We ran r²SCAN with HSE06 band edges on the point defect Ge_Mg in Mg1 Se8 Zn7 in F-43m (ordered phase of the alloy) (remark: such peaks were too low in GaN) and found that its emission peak if radiative (electron capture at charge +2) is 0.82 eV.